Within DD-PBE0 on HSE06 geometries, the Si_C–As_Si complex in 4H-SiC (4H polytype, charge 0, spin 1/2, on the hexagonal site of C and the quasi-cubic site of Si, about Cs symmetry, nucleus: C with 3 Si at 1.87 Å and 1 As at 1.98 Å, 1.98 Å from the atom with the most spin) (remark: this charge is never the stable one) is found to have a ¹³C isotropic hyperfine parameter a_iso of 91.3 MHz, an anisotropic ¹³C HFC A_aniso (A∥ = A_iso + 2A_aniso) of 9.57 MHz and a site spin magnetisation (Voronoi-cell integration) of 0.115 electrons.